Relaxed structures from a DFT study of Au on Ga's site at the Ga core of the Lomer edge dislocation in GaAs (F-43m)

They can include metastable forms and reference structures, such as a clean host or a free molecule. Learned potentials proposed many of the starting structures, and made any amorphous part.

The defect in the dipole's cell (As280AuGa279, charge +1, net moment 1 μB), relaxed in r2SCAN:
560
Lattice="19.9079 -20.1493 -2.0116 19.9108 20.1493 1.9971 0 0 16.0337" pbc="T T T"
Ga 19.947 -18.003 -0.007
As 22.041 -16.562 -0.009
As 18.071 -16.513 -0.009
Ga 20.441 -12.251 -0.01
Ga 24.431 -12.278 -0.009
Ga 16.548 -12.145 -0.009
Ga 12.635 -11.983 -0.008
As 26.503 -10.87 -0.009
As 18.534 -10.757 -0.01
As 22.453 -10.813 -0.01
As 10.616 -10.68 -0.007
As 14.641 -10.682 -0.009
Ga 8.619 -6.707 -0.006
Ga 12.645 -6.69 -0.01
Ga 16.518 -6.556 -0.01
Ga 20.367 -6.474 -0.01
Ga 24.375 -6.464 -0.01
Ga 28.466 -6.372 -0.01
Ga 32.58 -6.374 -0.011
As 10.624 -5.42 -0.008
As 6.73 -5.232 -0.004
As 14.523 -5.207 -0.017
As 18.368 -5.028 -0.011
As 22.319 -5.028 -0.008
As 26.355 -4.973 -0.01
As 34.693 -4.975 -0.012
As 30.524 -4.851 -0.011
Ga 12.655 -1.478 -0.017
Ga 8.833 -1.448 -0.006
Ga 5.49 -0.828 -0.002
Ga 19.643 -0.76 -0.003
Ga 1.525 -0.747 -0.001
Au 15.277 -0.668 -0.002
Ga 23.712 -0.703 -0.008
Ga 37.319 -0.7 -0.014
Ga 27.813 -0.622 -0.01
Ga 33.23 -0.621 -0.013
As 19.553 -19.404 1.996
Ga 18.29 -15.098 1.995
Ga 22.255 -15.138 1.997
As 20.326 -13.674 1.994
As 24.34 -13.731 1.996
As 16.475 -13.522 1.995
Ga 18.538 -9.363 1.994
Ga 22.457 -9.367 1.993
Ga 26.496 -9.381 1.996
Ga 30.521 -9.39 1.996
Ga 10.622 -9.338 1.995
Ga 14.64 -9.339 1.997
As 8.606 -8.03 2.004
As 12.634 -8.024 1.996
As 16.585 -7.934 1.991
As 20.476 -7.902 1.993
As 24.462 -7.924 1.994
As 28.509 -7.867 1.994
Ga 10.646 -4.085 1.966
Ga 6.817 -3.889 2.009
Ga 14.489 -3.866 2.015
Ga 18.154 -3.631 2.015
Ga 22.131 -3.597 1.996
Ga 26.22 -3.517 1.993
Ga 34.829 -3.52 1.992
Ga 30.524 -3.358 1.993
As 5.121 -2.215 2.011
As 16.166 -2.175 1.956
As 20.051 -2.161 1.999
As 24.059 -2.119 1.995
As 36.992 -2.118 1.99
As 28.223 -2.023 1.993
As 32.828 -2.023 1.991
Ga 4.053 2.109 2.012
Ga 17.146 2.059 1.991
Ga 21.177 2.134 1.995
Ga 25.122 2.2 1.995
Ga 35.921 2.204 1.989
Ga 28.788 2.679 1.992
Ga 32.256 2.679 1.99
As 10.563 3.193 2.037
As 6.237 3.484 2.005
As 14.962 3.465 2.007
As 19.074 3.561 1.998
As 23.057 3.628 1.996
As 26.764 3.929 1.993
As 34.279 3.93 1.989
As 30.522 4.276 1.991
Ga 8.591 7.745 2.006
Ga 12.623 7.73 2.005
Ga 16.701 7.859 1.999
Ga 20.693 7.889 1.997
Ga 24.591 7.999 1.995
Ga 28.509 8.165 1.992
As 10.612 9.256 2.003
As 14.626 9.267 2.001
As 18.682 9.33 1.999
As 22.604 9.387 1.996
As 26.5 9.464 1.993
Ga 24.634 13.576 1.994
Ga 16.761 13.678 1.999
Ga 20.767 13.666 1.997
As 18.822 15.12 1.998
As 22.784 15.107 1.996
As 8.823 -2.56 2.084
As 12.468 -2.577 2.084
Ga 8.198 1.961 2.056
Ga 12.933 2.005 2.089
Ga 19.949 -18.003 4.001
As 22.043 -16.565 3.999
As 18.072 -16.514 3.999
Ga 20.441 -12.251 3.999
Ga 24.431 -12.277 4
Ga 16.548 -12.147 4
Ga 12.633 -11.983 4
As 26.502 -10.867 4.002
As 18.533 -10.757 3.998
As 22.453 -10.813 3.998
As 10.616 -10.677 4
As 14.64 -10.684 4
Ga 8.639 -6.684 4.004
Ga 12.613 -6.679 3.996
Ga 16.524 -6.58 4.005
Ga 20.382 -6.488 4.003
Ga 24.378 -6.464 3.999
Ga 28.467 -6.37 3.998
Ga 32.581 -6.373 3.997
As 10.624 -5.366 4.004
As 6.729 -5.236 4.016
As 14.529 -5.24 4.012
As 18.376 -5.054 4.008
As 22.322 -5.028 4
As 26.357 -4.971 3.998
As 34.694 -4.974 3.996
As 30.525 -4.85 3.997
Ga 11.854 -1.191 4.038
Ga 15.725 -0.881 3.983
Ga 5.545 -0.816 4.017
Ga 19.694 -0.75 3.998
Ga 1.536 -0.743 4.009
Ga 23.727 -0.701 3.999
Ga 37.321 -0.7 3.994
Ga 27.818 -0.622 3.998
Ga 33.231 -0.621 3.995
As 7.741 0.544 4.02
As 13.513 0.543 3.998
As 3.674 0.7 4.009
As 17.555 0.691 4.013
As 21.585 0.741 4.002
As 25.621 0.815 4
As 35.429 0.817 3.993
As 29.28 1.342 3.996
As 31.767 1.343 3.995
Ga 10.584 4.696 4.04
Ga 6.397 4.928 4.014
Ga 14.823 4.914 4.005
Ga 18.871 4.994 4.002
Ga 22.844 5.044 4
Ga 26.676 5.301 3.997
Ga 34.372 5.302 3.994
Ga 30.525 5.574 3.995
As 12.645 6.229 4.012
As 8.56 6.251 4.018
As 16.789 6.411 4.006
As 20.804 6.465 4.001
As 24.659 6.623 3.998
As 28.513 6.833 3.996
As 32.535 6.834 3.993
Ga 14.638 10.758 4.005
Ga 18.681 10.776 4.003
Ga 22.605 10.781 4
Ga 26.509 10.804 4
As 16.676 12.219 4.004
As 20.667 12.244 4.002
As 24.562 12.21 3.999
As 12.629 12.279 4.005
Ga 19.009 16.549 4.002
Ga 22.973 16.514 4.003
As 21.094 18 4.002
Ga 9.423 -1.178 4.052
As 19.554 -19.404 6.004
Ga 18.292 -15.099 6.003
Ga 22.259 -15.14 6.002
As 20.328 -13.676 6.001
As 24.345 -13.734 6.001
As 16.476 -13.524 6.004
Ga 18.539 -9.37 6.005
Ga 22.46 -9.371 6.004
Ga 26.494 -9.377 6.003
Ga 30.523 -9.388 6.002
Ga 10.618 -9.336 6.003
Ga 14.631 -9.339 6.003
As 8.608 -8.02 6.009
As 12.627 -8.02 6.001
As 16.585 -7.946 6.008
As 20.479 -7.911 6.005
As 24.46 -7.922 6.003
As 28.51 -7.866 6.002
Ga 10.624 -4.025 6.008
Ga 6.844 -3.856 6.011
Ga 14.409 -3.865 6.004
Ga 18.175 -3.64 6.007
Ga 22.132 -3.599 6.004
Ga 26.22 -3.518 6.002
Ga 34.829 -3.519 6
Ga 30.524 -3.358 6.001
As 8.798 -2.51 6.01
As 12.453 -2.516 6.008
As 5.119 -2.212 6.015
As 16.13 -2.222 6.021
As 20.052 -2.15 6.006
As 24.058 -2.118 6.004
As 36.992 -2.118 5.999
As 28.223 -2.023 6.002
As 32.827 -2.023 6
Ga 8.195 1.938 6.023
Ga 13.056 1.91 6.008
Ga 4.055 2.105 6.014
Ga 17.177 2.094 6.011
Ga 21.189 2.14 6.006
Ga 25.127 2.202 6.004
Ga 35.923 2.204 5.997
Ga 28.791 2.679 6
Ga 32.258 2.679 5.999
As 10.612 3.126 6.011
As 6.241 3.476 6.012
As 14.99 3.472 6.011
As 19.094 3.581 6.011
As 23.065 3.632 6.007
As 26.768 3.93 6.001
As 34.281 3.93 5.998
As 30.524 4.276 5.999
Ga 8.589 7.748 6.02
Ga 12.628 7.732 6.013
Ga 16.704 7.864 6.01
Ga 20.695 7.89 6.006
Ga 24.591 7.999 6.004
Ga 28.51 8.166 5.999
As 10.613 9.257 6.012
As 14.628 9.27 6.011
As 18.685 9.332 6.009
As 22.606 9.388 6.004
As 26.5 9.463 6.004
Ga 24.636 13.575 6.005
Ga 16.762 13.679 6.008
Ga 20.768 13.667 6.006
As 18.823 15.12 6.007
As 22.785 15.107 6.008
Ga 19.949 -18.003 8.008
As 22.043 -16.564 8.007
As 18.072 -16.514 8.008
Ga 20.444 -12.256 8.006
Ga 24.433 -12.28 8.005
Ga 16.546 -12.147 8.007
Ga 12.631 -11.985 8.008
As 26.503 -10.869 8.003
As 18.535 -10.765 8.006
As 22.455 -10.818 8.006
As 10.615 -10.679 8.007
As 14.637 -10.685 8.006
Ga 8.635 -6.675 8.011
Ga 12.602 -6.68 8.006
Ga 16.507 -6.57 8.006
Ga 20.379 -6.488 8.007
Ga 24.377 -6.464 8.008
Ga 28.467 -6.371 8.006
Ga 32.581 -6.373 8.006
As 10.62 -5.363 8.01
As 6.731 -5.223 8.012
As 14.507 -5.232 8.003
As 18.369 -5.051 8.007
As 22.319 -5.028 8.009
As 26.355 -4.972 8.007
As 34.694 -4.974 8.005
As 30.525 -4.85 8.006
Ga 9.41 -1.225 8.011
Ga 11.845 -1.234 8.01
Ga 5.556 -0.811 8.014
Ga 15.69 -0.828 8.011
Ga 1.539 -0.741 8.015
Ga 19.694 -0.749 8.013
Ga 23.727 -0.701 8.009
Ga 37.322 -0.699 8.003
Ga 27.818 -0.622 8.007
Ga 33.231 -0.621 8.004
As 7.756 0.537 8.014
As 13.49 0.531 8.013
As 3.677 0.698 8.015
As 17.557 0.695 8.016
As 21.585 0.742 8.011
As 25.622 0.815 8.009
As 35.429 0.817 8.002
As 29.281 1.342 8.005
As 31.768 1.343 8.004
Ga 10.61 4.651 8.014
Ga 6.404 4.924 8.013
Ga 14.824 4.913 8.014
Ga 18.878 5.003 8.016
Ga 22.847 5.047 8.011
Ga 26.678 5.301 8.005
Ga 34.372 5.301 8.002
Ga 30.525 5.574 8.003
As 8.577 6.231 8.014
As 12.647 6.222 8.014
As 16.79 6.41 8.015
As 20.809 6.47 8.014
As 24.662 6.625 8.009
As 28.515 6.833 8.003
As 32.535 6.833 8.001
Ga 14.64 10.761 8.014
Ga 18.684 10.777 8.013
Ga 22.605 10.78 8.011
Ga 26.514 10.811 8.006
As 16.678 12.22 8.013
As 20.669 12.245 8.011
As 24.562 12.21 8.011
As 12.631 12.281 8.013
Ga 22.977 16.522 8.011
Ga 19.009 16.552 8.011
As 21.093 18.001 8.009
As 19.553 -19.404 10.012
Ga 18.29 -15.098 10.011
Ga 22.256 -15.139 10.01
As 20.326 -13.675 10.012
As 24.341 -13.732 10.01
As 16.475 -13.523 10.012
Ga 18.541 -9.372 10.007
Ga 22.462 -9.373 10.009
Ga 26.497 -9.382 10.009
Ga 30.522 -9.39 10.008
Ga 10.616 -9.34 10.011
Ga 14.631 -9.34 10.01
As 8.608 -8.02 10.014
As 12.624 -8.025 10.007
As 16.587 -7.95 10.002
As 20.48 -7.913 10.008
As 24.463 -7.925 10.011
As 28.51 -7.867 10.01
Ga 10.625 -4.026 10.012
Ga 6.844 -3.856 10.014
Ga 14.409 -3.869 10.003
Ga 18.174 -3.642 10.009
Ga 22.131 -3.598 10.014
Ga 26.219 -3.518 10.011
Ga 34.828 -3.519 10.009
Ga 30.523 -3.358 10.01
As 8.798 -2.511 10.011
As 12.454 -2.518 10.01
As 5.119 -2.212 10.014
As 16.13 -2.224 9.998
As 20.051 -2.151 10.018
As 24.058 -2.118 10.013
As 36.991 -2.118 10.007
As 28.222 -2.023 10.011
As 32.827 -2.023 10.008
Ga 8.194 1.938 10.005
Ga 13.055 1.909 10.019
Ga 4.055 2.106 10.016
Ga 17.174 2.089 10.022
Ga 21.188 2.138 10.017
Ga 25.127 2.202 10.013
Ga 35.922 2.204 10.006
Ga 28.791 2.679 10.009
Ga 32.258 2.679 10.008
As 10.611 3.125 10.017
As 6.24 3.476 10.015
As 14.989 3.47 10.019
As 19.092 3.577 10.021
As 23.064 3.631 10.015
As 26.768 3.93 10.01
As 34.28 3.93 10.007
As 30.524 4.276 10.008
Ga 8.59 7.747 10.008
Ga 12.629 7.732 10.015
Ga 16.704 7.863 10.018
Ga 20.693 7.887 10.021
Ga 24.593 8.001 10.013
Ga 28.509 8.166 10.007
As 10.614 9.256 10.015
As 14.629 9.27 10.017
As 18.685 9.331 10.018
As 22.604 9.386 10.017
As 26.501 9.467 10.011
Ga 24.643 13.585 10.012
Ga 16.762 13.68 10.017
Ga 20.77 13.669 10.015
As 18.823 15.121 10.015
As 22.785 15.109 10.013
Ga 19.947 -18.003 12.016
As 22.041 -16.563 12.015
As 18.071 -16.513 12.016
Ga 20.441 -12.251 12.016
Ga 24.431 -12.279 12.015
Ga 16.548 -12.146 12.015
Ga 12.632 -11.983 12.017
As 26.503 -10.87 12.014
As 18.533 -10.757 12.017
As 22.453 -10.813 12.016
As 10.615 -10.677 12.018
As 14.64 -10.684 12.015
Ga 8.639 -6.684 12.019
Ga 12.609 -6.687 12.012
Ga 16.527 -6.585 12.003
Ga 20.381 -6.49 12.01
Ga 24.378 -6.465 12.015
Ga 28.467 -6.372 12.015
Ga 32.58 -6.374 12.014
As 10.623 -5.368 12.015
As 14.526 -5.257 11.985
As 6.73 -5.234 12.009
As 18.377 -5.057 12.006
As 22.321 -5.029 12.017
As 26.356 -4.972 12.015
As 34.693 -4.974 12.013
As 30.525 -4.851 12.014
Ga 9.423 -1.177 11.967
Ga 11.853 -1.191 11.978
Ga 15.723 -0.898 12.044
Ga 5.544 -0.816 12.011
Ga 19.691 -0.752 12.029
Ga 1.535 -0.743 12.022
Ga 23.726 -0.701 12.019
Ga 37.321 -0.699 12.011
Ga 27.817 -0.622 12.015
Ga 33.23 -0.621 12.012
As 7.74 0.544 12.008
As 13.515 0.54 12.028
As 3.674 0.7 12.021
As 17.549 0.683 12.023
As 21.583 0.74 12.021
As 25.62 0.815 12.017
As 35.428 0.817 12.01
As 29.28 1.342 12.013
As 31.767 1.343 12.012
Ga 10.585 4.694 11.989
Ga 6.398 4.927 12.014
Ga 14.822 4.912 12.023
Ga 18.866 4.986 12.032
Ga 22.843 5.043 12.021
Ga 26.676 5.301 12.015
Ga 34.371 5.302 12.011
Ga 30.524 5.574 12.012
As 12.644 6.228 12.017
As 8.561 6.25 12.01
As 16.788 6.408 12.023
As 20.801 6.459 12.028
As 24.658 6.623 12.017
As 28.513 6.834 12.013
As 32.534 6.833 12.011
Ga 14.638 10.758 12.022
Ga 18.682 10.777 12.022
Ga 22.606 10.783 12.019
Ga 26.514 10.812 12.015
As 16.677 12.219 12.021
As 20.668 12.245 12.019
As 24.563 12.212 12.014
As 12.63 12.279 12.021
Ga 22.977 16.523 12.016
Ga 19.009 16.552 12.019
As 21.092 18.001 12.016
As 8.825 -2.559 13.937
As 12.473 -2.586 13.922
Ga 12.931 1.999 13.936
As 19.549 -19.402 14.021
Ga 18.29 -15.097 14.02
Ga 22.256 -15.139 14.02
As 20.326 -13.674 14.02
As 24.342 -13.733 14.02
As 16.475 -13.521 14.021
Ga 18.537 -9.363 14.021
Ga 22.457 -9.367 14.02
Ga 26.496 -9.382 14.019
Ga 30.521 -9.391 14.019
Ga 10.622 -9.339 14.024
Ga 14.64 -9.339 14.018
As 8.605 -8.03 14.018
As 12.634 -8.024 14.017
As 16.585 -7.934 14.021
As 20.476 -7.903 14.021
As 24.462 -7.924 14.02
As 28.509 -7.868 14.019
Ga 6.819 -3.888 14.017
Ga 14.491 -3.88 13.97
Ga 18.142 -3.631 13.995
Ga 22.127 -3.596 14.021
Ga 26.218 -3.518 14.02
Ga 34.828 -3.52 14.017
Ga 30.523 -3.359 14.018
As 5.121 -2.214 14.018
As 20.044 -2.163 14.026
As 24.056 -2.119 14.022
As 36.992 -2.118 14.015
As 28.222 -2.023 14.019
As 32.827 -2.023 14.017
Ga 8.198 1.961 13.973
Ga 17.13 2.042 14.048
Ga 4.054 2.108 14.019
Ga 21.175 2.132 14.029
Ga 25.121 2.2 14.022
Ga 35.921 2.204 14.014
Ga 28.788 2.679 14.017
Ga 32.255 2.679 14.017
As 10.563 3.19 13.992
As 6.237 3.483 14.023
As 14.958 3.462 14.024
As 19.064 3.548 14.039
As 23.055 3.627 14.025
As 26.763 3.929 14.019
As 34.279 3.93 14.015
As 30.521 4.276 14.017
Ga 8.591 7.745 14.022
Ga 12.623 7.73 14.023
Ga 16.701 7.859 14.029
Ga 20.693 7.889 14.026
Ga 24.59 7.999 14.02
Ga 28.51 8.166 14.017
As 10.612 9.256 14.025
As 14.626 9.267 14.026
As 18.682 9.33 14.026
As 22.604 9.388 14.022
As 26.499 9.463 14.016
Ga 24.637 13.577 14.019
Ga 16.761 13.679 14.025
Ga 20.768 13.668 14.023
As 18.822 15.12 14.022
As 22.785 15.108 14.018
Ga 10.646 -4.085 14.052
As 16.154 -2.186 14.079
As 7.72 0.627 16.031
As 17.475 0.625 16.05
As 3.656 0.715 16.032
As 21.553 0.728 16.028
As 13.203 0.793 16.033
As 25.611 0.813 16.025
As 35.427 0.817 16.018
As 29.277 1.342 16.021
As 31.765 1.342 16.02
Ga 10.589 4.684 16.031
Ga 6.401 4.927 16.031
Ga 14.808 4.903 16.032
Ga 18.867 4.988 16.031
Ga 22.842 5.044 16.027
Ga 26.675 5.301 16.023
Ga 34.372 5.302 16.019
Ga 30.524 5.575 16.021
As 8.564 6.245 16.031
As 12.64 6.227 16.031
As 16.78 6.4 16.031
As 20.8 6.462 16.029
As 24.658 6.624 16.024
As 28.513 6.833 16.021
As 32.534 6.834 16.019
Ga 14.637 10.757 16.03
Ga 18.681 10.776 16.029
Ga 22.604 10.781 16.026
Ga 26.509 10.804 16.021
As 16.676 12.219 16.029
As 20.667 12.244 16.027
As 24.562 12.21 16.023
As 12.629 12.278 16.03
Ga 19.008 16.55 16.027
Ga 22.973 16.515 16.023
As 21.094 18 16.024
